DFT results

formula; method; work of separation per unit area [J/m2]; minimum interfacial distance [angstrom]; CPD [eV]
Pm-3m LaZn(111) on P-3m1 Ni2In3(10-10); r2SCAN+rVV10; 2.63; 2.40; -0.687
cubic Pd(111)/trigonal PdTe₂(0001) interface; r2SCAN+rVV10; 2.31; 2.51; 0.499